NaICl2 (R-3m, No. 166) by HSE06 => computed band-gap energy 2.26 eV
TlH3Cl6 (R3m, No. 160) by r2SCAN+rVV10 => computed band-gap energy 2.11 eV
Li4Ba3Sb4 (Immm) by r2SCAN+rVV10 => computed band-gap energy 0.00 eV
HfNa2KF8 (P2/m, No. 10) by r²SCAN => computed band-gap energy 2.42 eV
Os2BaO6 (P-31m, No. 162) by HSE06 => computed band-gap energy 2.14 eV
Gd2Rb2Te3S (P3m1, No. 156) by HSE06 => computed band-gap energy 1.82 eV
Cs2MnVS4 (Fddd) by HSE06 => computed band-gap energy 1.92 eV
KCsCl6 (P2/m, No. 10) by HSE06 => computed band-gap energy 3.64 eV
skutterudite Ir2Sn3Se3 by HSE06 => computed band-gap energy 1.10 eV
IrV3O9 (C2/c) by HSE06 => computed band-gap energy 1.65 eV
SrCa6O(PO4)4 (R-3m) by HSE06 => computed band-gap energy 5.95 eV
HfSr4N4 (P-1, No. 2) by r²SCAN => computed band-gap energy 1.25 eV
Ca3Ta2O8 (C2/c) by HSE06 => computed band-gap energy 5.87 eV
Li3YU2Te6 (C2/m) by HSE06 => computed band-gap energy 0.95 eV
ZnSc3C (Pm-3m, No. 221) by r²SCAN => computed band-gap energy 0.00 eV
Na3WO3F3 (R3) by HSE06 => computed band-gap energy 6.20 eV